Computed values

monoclinic Ta3Nb4W4 in C2/m by r²SCAN => volume 17 Å³ per atom
berlinite (aluminum orthophosphate) by r²SCAN => bulk modulus 33 GPa; vs experiment: bulk modulus = 29.3 GPa (berlinite, single crystal, 298 K, adiabatic)
hexagonal RhNb3Se6 in P6_322 by r²SCAN => mean interband ε2 from 800 to 2500 nm 17
Rb2Ag2SiS4 in C2/c by r2SCAN+rVV10 => formation energy -0.9 eV per atom